Crystal  Symmetry  System  Functional  Remark  Result
Ti2PdAl8  P4/mmm, No. 123  neutral missing Al atom (v_Al) (site 1 of 3), 44-atom cell, from the pure elements  DFT (r2SCAN)  doubtful  E_f 1.38 eV
WMoS3Te  Cm, No. 8  -  r2SCAN+D3(BJ)  -  hole effective mass (harmonic mean over directions) 0.960 m_0
YScNb2O8  C2, No. 5  Cl-on-O substitution (Cl_O) (site 4 of 4), 1 in 16  hybrid DFT (HSE06)  -  computed max. energy gap near E_F 2.857 eV; computed energy separation between the highest filled and lowest empty states 1.738 eV; total spin magnetic moment of the cell 1 μ_B; maximum atom-resolved spin moment 0.729 μ_B
Hg4SSe2Te  I-42m, No. 121  neutral H at an interstitial site (H_i), 32-atom cell  DFT (PBEsol)  -  computed energy separation between the highest filled and lowest empty states 0.000 eV